Fm-3m Au(111) on R-3 BiI3(0001) / r2SCAN+rVV10 with HSE06 band edges (remark: this method failed a lab check: a barrier's change between two metals on one substrate) / Schottky barrier to the conduction band: -0.0939 eV / Schottky barrier to the valence band: 2.10 eV